amorphous InGaZnO4 with 6.9 OH per nm², band of the bend of OH bonded to Ga and In (mixed with the bend of OH bonded to two Zn; the 4th highest in wavenumber of 4 such; 2 modes per cell) at the reacting site before the step O-SiH2(NEt2)* + H2O → O-SiH2(OH)* + HNEt2 (earlier: SiH2(NEt2)2 binds at O-H and loses NEt2 as HNEt2), 1.2 nm² cell by rev-vdW-DF2 (remark: not checked against measurements; one small patch, and a learned potential made the glass) → out-of-plane IR intensity per cell 18 km/mol
OH-terminated α-cristobalite SiO2(101) with 4.9 single Si-OH groups per nm², band of the O-H stretch of weakly hydrogen-bonded OH bonded to Si (the higher in wavenumber of 2 such; 2 modes per cell) at the reacting site before the step O-H* + Si(nPr)Cl3 → O-Si(nPr)Cl2* + HCl, 1.6 nm² supercell by r2SCAN+rVV10 (remark: not checked against measurements) → out-of-plane IR intensity per cell 8.9 km/mol